Calculated properties

| crystal | space group | system | functional | remark | result |
|---|---|---|---|---|---|
| LiLuSTe | P3m1, trigonal | - | PBEsol | - | elastic constant C13 25.42 GPa; elastic constant C33 62.15 GPa; elastic constant C44 6.82 GPa; ν_VRH 0.340; aggregate compressional wave velocity V_P 3.338 km/s; polycrystalline transverse sound velocity 1.644 km/s |
| Zr2Co2Cu (100) surface | P4/mbm, tetragonal | 13.2 Å thick film | r²SCAN+rVV10 | - | γ_surf 2.35 J/m^2 |
| BaCu2Sb2Se6 | P-1, triclinic | - | r2SCAN | - | mean atomic volume 32.0 Å^3/atom |
| ordered Si0.5Sn0.5 (100) surface | C2, monoclinic | H-capped slab of thickness 13.2 Å | r2SCAN | - | ionisation energy 4.79 eV |
| RhCo3Pt | - | (11-20) thin film, ≈8 Å thick, Rh → Ir substitution at the outermost Rh sites | PBEsol | - | avg. NN distance r_NN 2.400 angstrom; thickness between the outermost atoms 6.790 angstrom; shortest interatomic distance between a substituted site and the remainder of the film 2.506 angstrom |
| Ti3SnO8 | P2, monoclinic | - | AM05 | - | theoretical widest gap in the density of states around E_F 2.367 eV; theoretical energy of the lowest unoccupied state relative to the highest occupied state 2.367 eV |
| Ti2TaMo3 (110) surface | P4mm, tetragonal | 4.4 Å thick film | r²SCAN+SOC | - | density of states N(E) averaged over approximately E_F ± 0.2 eV 1.252 states/eV per atom |
| Mo2Ru5 | R-3m | - | optB88-vdW | doubtful: it includes the strain energy of another functional's geometry | ΔE_f 0.15 eV atom⁻¹ |
| TlBiSSe | R3m, rhombohedral | Pt dopant on a Tl site, 1/7 substitution | r2SCAN | - | avg. dopant–NN distance (6 neighbors) 2.803 angstrom; relative change in volume per atom -1.750 % |
| K3Sb2 | C2/c, monoclinic | - | vdW-DF-cx | - | density of states N(E) averaged over approximately E_F ± 0.2 eV 0.786 states/eV per atom |
| BaPt3As (100) surface | Cmcm, orthorhombic | 12.7 Å thick film | r²SCAN+SOC | doubtful: it includes the strain energy of another functional's geometry | γ_surf 0.85 J/m^2 |
| HfTiNb2Ge2 | Fmm2, orthorhombic | - | r2SCAN | - | density of states N(E) averaged over approximately E_F ± 0.4 eV 0.522 states/eV per atom |
| Co3Ni8 | C2/m | (100) surface, 7.5 Å film | PBEsol+DMFT | - | maximum long-time d-shell magnetic moment in the paramagnetic phase 1.472 μ_B; largest instantaneous d-shell magnetic moment 1.824 μ_B; mass enhancement factor 3.135 |
| Zn3SSeTe | Imm2, orthorhombic | - | HSE06 | - | theoretical widest gap in the density of states around E_F 2.107 eV; theoretical energy of the lowest unoccupied state relative to the highest occupied state 2.107 eV |
| TaAu | - | (101) film, about 8 Å thick ({221} on the underlying cubic axes) | WC | - | E_vac − E_F 4.27 eV |
| Zr3AlC2 MAX phase | - | Ca dopant on a Zr site (6-fold site), 1/18 substitution | HSE12s | - | density of states N(E) averaged over approximately E_F ± 0.4 eV 0.243 states/eV per atom |
| Ti2MoGa2 (100) surface | P4/mbm, tetragonal | 13.5 Å thick film | r2SCAN | - | E_vac − E_F 4.33 eV |
| La3In2Ge | P-3m1 | (10-10) surface, 18.6 Å film | r2SCAN | - | E_vac − E_F 3.07 eV |
| LaMn4Al8 | I4/mmm, tetragonal | neutral interstitial La, supercell size: 26 atoms | PBEsol+DMFT | not the ground state | maximum long-time d-shell magnetic moment in the paramagnetic phase 1.914 μ_B; largest instantaneous d-shell magnetic moment 2.620 μ_B |
| HfSeTe | Cm, monoclinic | atomically thin sheet, layer count 1 | vdW-DF-cx | doubtful: the gap is so narrow that the bands may be crossed or inverted | theoretical direct band gap 0.053 eV |
| Au3Cu | Pm-3m, cubic | - | r2SCAN | - | density of states N(E) averaged over approximately E_F ± 0.4 eV 0.280 states/eV per atom |
| Ga3AlP2As2 | Amm2 | Si substituting for Al, 1 in 4 | HSE06 | - | theoretical widest gap in the density of states around E_F 1.730 eV; theoretical energy of the lowest unoccupied state relative to the highest occupied state 0.000 eV |
| IrCo | Pnma | (010) surface, 8.4 Å film | r²SCAN+rVV10 | - | magnetic moment per atom 1.17 Bohr magnetons per atom |
| CoPt3 (110) surface | Pmmm, orthorhombic | 6.6 Å thick film | PBEsol | doubtful | spin polarization P close to the Fermi level -35.35 % |